Calculated properties

- LiAgBiAsO6 in R3: sX-LDA (remark: doubtful: the cell and its end members may not have kept one structure) enthalpy of mixing ΔH_mix from the C2 end members Ag2BiAsO6 and Li2BiAsO6 16.04 meV per atom